DFT results

[r²SCAN+rVV10] octamethylcyclotetrasiloxane adsorbed on bare Cu(111), coverage 0.67 per nm², intact: shortest bond from adsorbate H to surface Cu = 2.25 Å, largest change in Si-C bond length on adsorption = 0.011 Å